1. Cr1 O3 V1 in R3c: r²SCAN+U calculated density 5.05 g/cm³
2. Au2 Be2 U1 in Fmmm: DFT (PBE) calculated density 12.73 g/cm³, signed distance to the hull of all other phases (positive above) 105 meV atom⁻¹, atomisation energy per atom 4.08 eV per atom, electronic DOS g(E$_F$) 1.11 per eV per atom
3. NaV2O5 in Pmmn: DFT (r2SCAN) calculated density 3.50 g/cm³, atomisation energy per atom 5.64 eV per atom [experiment: NaV2O5 (α', Pmn21): density = 3.42 g/cm³ (directly measured density)]
4. Si$_2$O$_3$(OH)$_2$·2H$_2$O in P1: r²SCAN+rVV10 calculated density 1.78 g/cm³, signed distance to the hull of all other phases (positive above) 31 meV atom⁻¹, atomisation energy per atom 4.74 eV per atom
5. F8 V3 in C2/m: r²SCAN+U calculated density 3.58 g/cm³, signed distance to the hull of all other phases (positive above) 25 meV atom⁻¹
6. cubic CsCdBr$_3$: DFT (r2SCAN) calculated density 4.73 g/cm³, signed distance to the hull of all other phases (positive above) 21 meV atom⁻¹, atomisation energy per atom 2.63 eV per atom [experiment: CsCdBr3 (hexagonal, P63/mmc): density = 4.77 g/cm³]
7. Ba2 Ra1 Sb2 in Pnma: r²SCAN+rVV10 calculated density 5.52 g/cm³, signed distance to the hull of all other phases (positive above) 13 meV atom⁻¹, atomisation energy per atom 3.58 eV per atom
8. Ga1 Ir1 La1 in Pnma: DFT (r2SCAN) calculated density 10.65 g/cm³, atomisation energy per atom 5.48 eV per atom, electronic DOS g(E$_F$) 0.63 per eV per atom